Simulation summary

| Compound | Space group | Case | Method | Remark | ΔH_f [eV/atom] |
|---|---|---|---|---|---|
| Mn8Ru4Si3Ge | P-43m | - | SevenNet-l3i5 (machine-learned potential) | - | -0.36 |
| LiBiSb₇InTe₁₄ | Pm, monoclinic | - | MACE-MPA-0+D3(BJ) (machine-learned potential) | - | -0.22 |
| In3AlGa2P3As3 | P31m | - | PET-OMAD-S+D3(BJ) (machine-learned potential) | - | -0.20 |
| Ta3Nb3C2N4 | Cm | - | DFT (r2SCAN) | - | -1.07 |
| ordered HgS₀.₅Te₀.₂₅Se₀.₂₅ | Pm, monoclinic | - | MACE-MPA-0 (machine-learned potential) | - | -0.15 |
| Al₃PSbAs | Cm, monoclinic | - | DFT (r2SCAN) | - | -0.49 |
| Ta2Nb2Mo2C3 | C2/m | - | PET-MAD-S 1.6 (machine-learned potential) | - | -0.48 |
| SnGe₂Sb₆S₃Te₉ | Cm, monoclinic | - | rVV10 | - | -0.20 |
| ordered Ta₀.₅Nb₀.₅N | Pc, monoclinic | - | BLYP | doubtful: it includes the strain energy of another functional's geometry | -1.02 |
| FeMn | P4/mmm, tetragonal | - | PET-OMat-S (machine-learned potential) | - | 0.00 |
| NiZnGaBi | P3m1, trigonal | - | SevenNet-l3i5 (machine-learned potential) | - | -0.09 |
| Ga₂NAs | R3m, rhombohedral | - | DFT (PBEsol) | - | -0.10 |
| GeSiN₂O | Cm, monoclinic | - | PBEsol+D3 | doubtful: it includes the strain energy of another functional's geometry | -1.28 |
| YNbO₄ | P2₁, monoclinic | - | MACE-MPA-0 (machine-learned potential) | - | -3.17 |
| Al4PAs3 | Cm | - | DFT (r2SCAN) | - | -0.65 |
| Hf₂Zr₃SiCN₃ | Imm2, orthorhombic | - | PET-MAD-S 1.6 (machine-learned potential) | - | -1.38 |
| Sr3CrN3 | P63/m | - | PET-OMat-S (machine-learned potential) | - | -0.87 |
| WMoSe2Te2 | Pmn21 | - | DFT-LDA | doubtful: it includes the strain energy of another functional's geometry | -0.37 |
| TaNbC | P3m1, trigonal | - | SevenNet-l3i5 (machine-learned potential) | - | -0.58 |
| TiHfCN | P4mm | - | DFT-LDA | doubtful: it includes the strain energy of another functional's geometry | -1.58 |
| In4Ga4Se5S3 | - | sheet | MACE-MPA-0 (machine-learned potential) | - | -0.57 |
| Ru₂RhAl₃ | P3̄m1, trigonal | - | rVV10 | - | -0.79 |
| ordered TaAs₀.₂₅P₀.₇₅ | Cm, monoclinic | - | LAK | doubtful: it includes the strain energy of another functional's geometry | -0.83 |
| IrPtRh4Co6 | P1 | - | PET-OMat-S (machine-learned potential) | - | 0.02 |